| Compound | Symmetry | Case | Method | Electronic density of states near the Fermi level (within about 0.2 eV) [states/eV per atom] |
|---|---|---|---|---|
| Pd₃Pt₃GeSi₂ | P-62m | +1.2% (0001) biaxial strain | LAK | 0.178 |